formula	symmetry	method	remark	ΔE relative to Amm2 [meV per atom]
cubic BaTiO3	Pm-3m	WC	doubtful: it includes the strain energy of another functional's geometry	3.63